DFT results

splitting of surface-bound SiH$_3$N(CH$_3$)$_2$ into adsorbed SiH$_2$N(CH$_3$)$_2$ and one hydrogen adatom on the silicon-terminated (10$\bar{1}$2) face of TaSi$_2$ precovered with 17.7 tantalum atoms per square nanometer, surface cell area 1.53 nm²
functional: rev-vdW-DF2
remark: this method missed its lab check on clean surfaces' barriers; the layer has a lower arrangement that the search missed
energy of the transition state relative to the gas-phase reactant: -3.42 eV

*(CH$_3$)$_3$CNH$_2$ → *CH$_3$C(CH$_2$)(CH$_3$)NH$_2$ + *H on CH$_2$CHCHCH$_2$*-precovered Ru(0001), 2.0 CH$_2$CHCHCH$_2$* nm⁻², surface cell area 1.02 nm²
functional: optB88-vdW//rev-vdW-DF2
remark: the same calculation in rev-vdW-DF2 missed its lab check on clean surfaces' barriers; any barrier to entering the layer is left out
energy of the transition state relative to the gas-phase reactant: -0.29 eV